Calculated properties

Formula & System & Method & Remark & ⁷¹Ga quadrupolar coupling constant C_Q [MHz] & Quadrupolar asymmetry parameter ηQ \\
\hline
amorphous InGaZnO4 (cooled at 270 K/ps) & Ga atom (bonded to 4 O; 3.65 Å from the defect) at interstitial H (charge +1; as a hydroxyl; nearest metals Ga at 2.4 Å, Zn at 2.5 Å, Zn at 2.6 Å, In at 2.9 Å and Zn at 2.9 Å) & DFT (r2SCAN) & such values missed their lab check; a learned potential made the glass; includes a lasting rearrangement of the glass & 22.3 & 0.69 \\